ωB97M-V//r2SCAN+rVV10 run on F-terminated β-Ga2O3(010) (11.6 F/nm²), reaction Ga(OiPr)* + F* + iPrOH(g) → Ga(OiPr)2* + HF(g) at a top Ga atom (originally bonded to 3 F and 2 O), in-plane supercell area: 1.37 nm2 (remark: not checked against measurements; a state may be metastable; the surface is metastable, as it has a lower form) finished: reaction energy of the ligand's uptake = -0.12 eV
ωB97M-V//r2SCAN+rVV10 run on β-ZrF4(100), reaction Zr(hfac)2* + F* + Hhfac(g) → Zr(hfac)3* + HF(g) at a top Zr atom (originally bonded to 6 F), 1.54 nm² cell (remark: not checked against measurements; a state may be metastable; crowded by its periodic images) finished: reaction energy of the ligand's uptake = 0.17 eV
RPBE//r2SCAN+rVV10 run on pristine anatase TiO2(101), reaction Ti(hfac)2* + Hhfac(g) → Ti(hfac)3* + H* (on O) at a top Ti atom (originally bonded to 5 O), in-plane supercell area: 1.55 nm2 (remark: not checked against measurements; a state may be metastable; crowded by its periodic images; the last uptake includes an O atom's return to its site) finished: reaction energy of the ligand's uptake = -0.95 eV
r2SCAN+rVV10 run on (0001) surface of fluorinated α-Al2O3, 15.3 F atoms/nm², reaction Al(CH3CN)* + CH3CN(g) → Al(CH3CN)2* at a top Al atom (originally bonded to 3 O and 3 F), in-plane supercell area: 1.37 nm2 (remark: not checked against measurements; a state may be metastable) finished: reaction energy of the ligand's uptake = -1.31 eV
RPBE//r2SCAN+rVV10 run on α-AlF3(01-12) at its fivefold site, reaction AlCl* + F* + HCl(g) → AlCl2* + HF(g) at a top Al atom (originally bonded to 5 F), 1.92 nm² cell (remark: not checked against measurements; a state may be metastable) finished: reaction energy of the ligand's uptake = 0.74 eV
ωB97M-V//r2SCAN+rVV10 run on (0001) facet of LaF3, reaction LaH* + F* + H2(g) → LaH2* + HF(g) at a top La atom (originally bonded to 9 F), in-plane supercell area: 1.33 nm2 (remark: not checked against measurements) finished: reaction energy of the ligand's uptake = 2.38 eV
rev-vdW-DF2//r2SCAN+rVV10 run on glassy AlOF, reaction Al(hfac)* + F* + Hhfac(g) → Al(hfac)2* + HF(g) at a top Al atom (originally bonded to 4 F and 2 O), rebuilt surface geometry, in-plane cell area 1.39 nm² (remark: not checked against measurements; a state may be metastable; one site of one small amorphous model) finished: reaction energy of the ligand's uptake = 0.76 eV
ωB97M-V//r2SCAN+rVV10 run on (100) crystal plane of beta-phase ZrF4, as a surface, reaction Zr* + F* + SiI4(g) → ZrI* + SiFI3(g) at a top Zr atom (originally bonded to 6 F), in-plane supercell area: 1.54 nm2 (remark: not checked against measurements) finished: reaction energy of the ligand's uptake = -0.15 eV
rev-vdW-DF2//r2SCAN+rVV10 run on wurtzite-type ZnO(10-10), clean surface, reaction Zn* + CH3OH(g) → Zn(OCH3)* + H* (on O) at a top Zn atom (originally bonded to 3 O), in-plane supercell area: 1.34 nm2 (remark: not checked against measurements; a state may be metastable) finished: reaction energy of the ligand's uptake = -1.14 eV
rev-vdW-DF2//r2SCAN+rVV10 run on F-covered amorphous HfO2 (6.7 F atoms/nm²), reaction Hf* + F* + Ga(NMe2)3(g) → Hf(NMe2)* + GaF(NMe2)2(g) at a top Hf atom (originally bonded to 5 F and 1 O), in-plane supercell area: 1.19 nm2 (remark: not checked against measurements; one patch of a glass that a learned potential made; the surface is metastable, as it has a lower form) finished: reaction energy of the ligand's uptake = 0.06 eV
ωB97M-V//r2SCAN+rVV10 run on amorphous SiO2 with 4.1 F per nm², reaction Si* + F* + HCOOH(g) → Si(HCOO)* + HF(g) at a top Si atom (originally bonded to 3 O and 1 F), 1.45 nm² cell (remark: not checked against measurements; a state may be metastable; one patch of a glass that a learned potential made) finished: reaction energy of the ligand's uptake = 0.50 eV
r2SCAN+rVV10 run on fluorinated bixbyite In2O3(111) with 3.4 F/nm², reaction In* + pyridine(g) → In(py)* (py = pyridine) at a top In atom (originally bonded to 3 O and 3 F), in-plane supercell area: 1.78 nm2 (remark: not checked against measurements; a state may be metastable) finished: reaction energy of the ligand's uptake = -0.75 eV
RPBE//r2SCAN+rVV10 run on six-coordinated surface site of ScF3(100), reaction Sc* + F* + HCl(g) → ScCl* + HF(g) at a top Sc atom (originally bonded to 6 F), in-plane supercell area: 1.62 nm2 (remark: not checked against measurements) finished: reaction energy of the ligand's uptake = 0.32 eV
ωB97M-V//r2SCAN+rVV10 run on MgO(100) at zero adsorbate coverage, reaction Mg* + iPrOH(g) → Mg(OiPr)* + H* (on O) at a top Mg atom (originally bonded to 5 O), in-plane supercell area: 1.41 nm2 (remark: not checked against measurements; a state may be metastable) finished: reaction energy of the ligand's uptake = 0.35 eV
ωB97M-V//r2SCAN+rVV10 run on CaF2(111), reaction Ca(CH3)* + F* + Al(CH3)3(g) → Ca(CH3)2* + AlF(CH3)2(g) at a top Ca atom (originally bonded to 7 F), 1.52 nm² cell (remark: not checked against measurements) finished: reaction energy of the ligand's uptake = 1.04 eV
RPBE//r2SCAN+rVV10 run on Ir(111) with an adatom, reaction Ir* + HCOOH(g) → Ir(HCOO)* + 0.5 H2(g) at the added Ir atom (originally bonded to 3 Ir), 1.59 nm² cell (remark: not checked against measurements; its electronic state is in doubt) finished: reaction energy of the ligand's uptake = -0.68 eV
r2SCAN+rVV10 run on (111) facet of CdF2, reaction Cd* + F* + Al(CH3)3(g) → Cd(CH3)* + AlF(CH3)2(g) at a top Cd atom (originally bonded to 7 F), in-plane supercell area: 1.50 nm2 (remark: not checked against measurements; a state may be metastable) finished: reaction energy of the ligand's uptake = -0.03 eV
ωB97M-V//r2SCAN+rVV10 run on uncovered (110) surface of SnO2 in the rutile structure, reaction Sn(OCH3)* + CH3OH(g) → Sn(OCH3)2* + H* (on O) at a top Sn atom (originally bonded to 5 O), in-plane supercell area: 1.29 nm2 (remark: not checked against measurements; a state may be metastable; sensitive to the slab's thickness) finished: reaction energy of the ligand's uptake = 0.02 eV
RPBE//r2SCAN+rVV10 run on Cu(111) with one atom added on the surface, reaction Cu(HCOO)* + HCOOH(g) → Cu(HCOO)2* + 0.5 H2(g) at the added Cu atom (originally bonded to 3 Cu), in-plane supercell area: 1.37 nm2 (remark: not checked against measurements; a state may be metastable) finished: reaction energy of the ligand's uptake = 0.07 eV
HSE06-D3(BJ)//r2SCAN+rVV10 run on HfF4(100), reaction Hf* + pyridine(g) → Hf(py)* (py = pyridine) at a top Hf atom (originally bonded to 6 F), 1.52 nm² cell (remark: not checked against measurements) finished: reaction energy of the ligand's uptake = -1.81 eV
r2SCAN+rVV10 run on ZnF2(110) with an extra ZnF2 formula unit, reaction Zn* + F* + Hacac(g) → Zn(acac)* + HF(g) at the added Zn atom (originally bonded to 5 F), in-plane supercell area: 1.65 nm2 (remark: not checked against measurements) finished: reaction energy of the ligand's uptake = -0.94 eV
RPBE//r2SCAN+rVV10 run on (10-14) facet of NiCl2, reaction Ni(CF3COO)* + Cl* + CF3COOH(g) → Ni(CF3COO)2* + HCl(g) at a top Ni atom (originally bonded to 5 Cl), in-plane supercell area: 1.44 nm2 (remark: not checked against measurements) finished: reaction energy of the ligand's uptake = 0.74 eV
RPBE//r2SCAN+rVV10 run on (001) facet of SnF4, reaction SnCl2* + F* + HCl(g) → SnCl3* + HF(g) at a top Sn atom (originally bonded to 6 F), in-plane supercell area: 1.65 nm2 (remark: not checked against measurements; a state may be metastable) finished: reaction energy of the ligand's uptake = 0.45 eV
r2SCAN+rVV10 run on (001) facet of CuCl2, reaction Cu* + Cl* + HCOOH(g) → Cu(HCOO)* + HCl(g) at a top Cu atom (originally bonded to 4 Cl), in-plane supercell area: 1.67 nm2 (remark: not checked against measurements; a lower magnetic state may exist) finished: reaction energy of the ligand's uptake = 0.63 eV